Computed values

Task: estimate the PBE result for PtNiGeSi in Pmn21, no. 31.
Answer: electronic density of states near the Fermi level (within about 0.2 eV) 0.307 states/eV per atom

Task: estimate the r2SCAN result for CoPSe3 in R-3.
Answer: electronic density of states near the Fermi level (within about 0.2 eV) 0.361 states/eV per atom